DFT results

Crystal; Symmetry; Functional; Volume [Å³ per atom]
tetragonal AlIn; P4/mmm; PBE+D3(BJ); 21.1